polar orthorhombic (Pca21) ZrO2 with La on 12.5% of the cation sites, Ce on 6.25% of the cation sites and compensating vacancies on 3.12% of the O sites, stress-free, one quasi-random Zr26La4Ce2O62 cell by PBEsol (remark: not checked against measurements; the polar phase is strongly distorted) -> theoretical band gap (counting any defect levels) 1.8 eV
rutile-structured TiO₂ with 2 aluminum substituted for titanium and 1 missing oxygen atom per 16 formula units, (100) film, biaxial strain ε = +2%, minimum-energy configuration among those sampled, P1 by r2SCAN+rVV10 (remark: not checked against measurements; the rutile cell can't hold a distortion that may lower it) -> share of O in the valence band edge 0.98, share of Ti in the conduction band edge 0.95